compound, symmetry, lab value, method, result
Mg2Pd2Zn intermetallic, #71, -, r2SCAN, ρλ product along the least favorable axis 16.6 ×10⁻¹⁶ Ω m²
La2Pd3AgSi4, P-4m2, -, r2SCAN, number of electrons in occupied 4d states per Ag atom 9.7; occupied Ag 4d band center relative to the Fermi level -5.47 eV; number of electrons in occupied 3p states per Si atom 2.9; occupied Si 3p band center relative to the Fermi level -3.13 eV
MgBr2, R-3m, MgBr2 (P-3m1): band gap 8.2 eV, r2SCAN+rVV10, calculated minimum direct energy gap 5.15 eV
CuAu8Ga2 intermetallic, #12, -, r2SCAN, size of the Ga NMR quadrupolar coupling CQ 31.7 MHz; highest Ga NQR frequency 16.3 MHz
K4Nb2O7 (potassium niobium oxide), #12, -, r2SCAN, valence-band separation Ev1 − Ev2 0.10 eV
Zr6PdZn5, Immm, -, r2SCAN, logarithmic volume derivative of the magnetic moment 5.61; hydrostatic bulk modulus 117 GPa
V5CrSi2 (vanadium chromium silicide), #115, -, r2SCAN, E_f -0.5 eV per atom
Pb2FePuO8 (lead iron plutonium oxide), #65, -, r2SCAN shifted to the HSE06 gap, "calculated optical absorption onset relative to Eg 0.35 eV; optical absorption edge at 10 μm⁻¹ (direct transitions only) 3.57 eV; α at 589 nm (direct transitions only) 0.00 per μm; ideal solar cell efficiency η (thickness L = 0.5 μm, direct absorption) 8.6 %"
ScCu2In intermetallic, #194, -, r2SCAN, number of electrons in occupied 5p states per In atom 3.0; occupied In 5p band center relative to the Fermi level -3.05 eV
Sr2Y2Bi2P (strontium yttrium bismuth phosphide), #139, -, r2SCAN+rVV10, distance between the nearest yttrium and phosphorus atoms 2.62 Å; distance between the nearest strontium and phosphorus atoms 2.98 Å; distance between the nearest strontium and bismuth atoms 3.39 Å
Bi2CmO4Cl, #123, -, r2SCAN, E_f -2.1 eV per atom
CaIn2HfO6 (calcium indium hafnium oxide), #146, -, r2SCAN, bulk elastic modulus 159 GPa
La2ZnCrO6 (lanthanum zinc chromium oxide), #2, -, r2SCAN+U, mean local plus induced spin moment per Cr atom 2 Bohr magnetons
KHfPS5, C2/m, -, r2SCAN + SOC, r²SCAN bandgap including SOC 2.33 eV
Sr4Zr3TiO12, P-1, -, HSE06, calculated VBM–CBM gap 4.2 eV
BaNb2O4 (barium niobium oxide), #57, -, r2SCAN, "hole effective mass along [100] 0.57 m0; b-axis hole mass mh,b 0.63 m0; hole eff. mass (c direction) 0.63 m0"